{"formula": "tetragonal CaCu3O4", "sg": "P4/mmm, No. 123", "xc": "r2SCAN+U", "atomic volume [Å³/atom]": 12.0}
{"formula": "orthorhombic MgNi3P2", "sg": "Amm2, No. 38", "xc": "the RPA on formation and cohesion (on r2SCAN's orbitals)", "atomisation energy per atom within the random phase approximation (RPA) [eV atom⁻¹]": 3.94, "RPA-calculated E_form [eV atom⁻¹]": -0.47}
{"formula": "orthorhombic AcCoNi4", "sg": "Cmmm, No. 65", "xc": "DFT (r2SCAN)", "atomic volume [Å³/atom]": 14.9}
{"formula": "tetragonal Cs3AuSn4", "sg": "P-4m2, No. 115", "xc": "hybrid DFT (HSE06)", "calculated lowest direct bandgap [eV]": 1.00, "calculated band gap with SOC [eV]": 0.78}
{"formula": "CuAlBPN4", "sg": "I-4", "case": "(110) surface", "xc": "DFT (r2SCAN)", "remark": "may be polar", "surface energy [J/m2]": 2.22}
{"formula": "monoclinic PtAu2MoO6", "sg": "C2/c, No. 15", "xc": "DFT (r2SCAN)", "atomic volume [Å³/atom]": 14.9}
{"formula": "cubic Sn16Ge", "sg": "Fd-3m, No. 227", "case": "no spin", "xc": "DFT (r2SCAN)", "calculated lowest direct bandgap [eV]": 0.67}
{"formula": "tetragonal MgMo3Co4Ge4", "sg": "I-42m, No. 121", "case": "(101) slab, no spin", "xc": "r2SCAN+rVV10", "work function [eV]": 4.36}
{"formula": "monoclinic Zr2Cr3Si5", "sg": "C2/c, No. 15", "case": "no spin", "xc": "DFT (r2SCAN)", "formation energy [eV atom⁻¹]": -0.41}
{"formula": "tetragonal HoCrCoSi2", "sg": "P4/nmm, No. 129", "case": "double counting: fixed, bands: pbesol, kelvin: 600", "xc": "PBEsol+DMFT at 600 K with a fixed double counting", "remark": "4f levels left out", "proportion of states on the magnetic ions at the poorer edge of the DMFT band gap, defined as 0 if the gap is absent or set by a broad band [%]": 0.00}
{"formula": "hexagonal ReN", "sg": "P63/mmc, No. 194", "xc": "hybrid DFT (HSE06)", "calculated band gap [eV]": 0.00}
{"formula": "monoclinic RaSnWO6", "sg": "P21/m, No. 11", "xc": "DFT (r2SCAN)", "density [g/cm^3]": 6.64, "formation energy ΔEcp relative to the most competing phases [meV/atom]": 146, "cohesive energy of the solid [eV atom⁻¹]": 5.66}
{"formula": "tetragonal Hf4Zr3GeO16", "sg": "P-42m, No. 111", "xc": "hybrid DFT (HSE06)", "calculated band gap [eV]": 5.92}
{"formula": "monoclinic FeNi3Ge4", "sg": "Pm, No. 6", "case": "(011) slab", "xc": "DFT (r2SCAN)", "surface energy [J/m2]": 1.39}
{"formula": "SrTaSO7", "sg": "P-1", "xc": "DFT (r2SCAN)", "density [g/cm^3]": 5.16, "formation energy ΔEcp relative to the most competing phases [meV/atom]": 57, "cohesive energy of the solid [eV atom⁻¹]": 5.74}
{"formula": "orthorhombic Li3Ni2N2", "sg": "Pmm2, No. 25", "xc": "DFT (r2SCAN)", "highest magnetic moment on any atom [μ_B]": 0.49, "μ0M [T]": 0.01, "magnitude of the spin polarization at the Fermi level [%]": 1, "E(lowest non-FM order) − E(FM) [meV per magnetic atom]": -6}
{"formula": "ZnRh2SiS6", "sg": "P42/nmc", "xc": "r2SCAN+rVV10", "magnetic moment [μ_B/atom]": 0.00}
{"formula": "NaMn2Ge2", "sg": "I4/mmm", "xc": "DFT (r2SCAN)", "formation energy [eV atom⁻¹]": -0.17}
{"formula": "CaTiSe2", "sg": "P3", "xc": "the learned potential PET-MAD, at its own relaxed structure and not DFT's", "volume after relaxation with a machine learning potential [Å³/atom]": 21.96, "MLIP formation energy (MLIP-relaxed structures) [eV atom⁻¹]": -1.710, "formation energy with respect to competing phases, with relaxations and energies from the same ML interatomic potential [meV/atom]": 106}
{"formula": "rhombohedral Ge3TaSb23Se43", "sg": "R3, No. 146", "xc": "r2SCAN+rVV10", "energy cost of exfoliation per unit area (ΔE_exf) [meV/Å²]": 6.0, "ionisation energy of a free-standing layer [eV]": 5.55, "net sheet magnetisation of a free-standing layer [μB per nm²]": 0, "calculated monolayer Eg,dir − Eg [eV]": 0.07, "calculated bandgap difference ΔEg (isolated layer minus bulk crystal) [eV]": 0.05}
{"formula": "tetragonal ZrTi2Co", "sg": "P4/mmm, No. 123", "xc": "DFT (r2SCAN)", "remark": "the magnetic order is undecided", "magnetic moment [μ_B/atom]": 0.24}
{"formula": "trigonal ReSi2O6", "sg": "P-31m, No. 162", "xc": "DFT (r2SCAN)", "E(lowest collinear) − E(spin spiral) [meV per magnetic atom]": 0.8, "spin-spiral rotation angle per unit length [° per nm]": 636, "spin-spiral period [angstrom]": 6, "angular deviation δθ from collinearity for the nearest twisted spin pair in the magnetic spiral [°]": 22}
{"formula": "CrTh2N3", "sg": "Immm", "case": "(110) surface", "xc": "DFT-PBEsol", "work function [eV]": 2.92}
{"formula": "tetragonal W3N5", "sg": "P4/nmm, No. 129", "xc": "DFT (r2SCAN)", "magnetic moment [μ_B/atom]": 0.00}